Computed values

compound & case & method & remark & a$_{iso}$(²⁷Al) [MHz] & b(²⁷Al) = (A$_{∥}$ − A$_{iso}$)/2 [MHz] \\
\hline
w-aluminium nitride & complex formed by a B-for-Al substitution and a B-for-Al substitution, charge +1, spin 1/2, about C1 symmetry, nucleus: Al with 4 N at 1.85 to 1.96 Å, 1.96 Å from the atom with the most spin & PBEsol on HSE06 geometries & the isotropic part lacks core polarization & -20.3 & 0.88 \\